Simulation summary

- orthorhombic Ta2VCN2(010) slab in Amm2, 13.4-Å-thick slab: MACE-MPA-0 (machine-learned potential) γ_surf 2.69 J m-2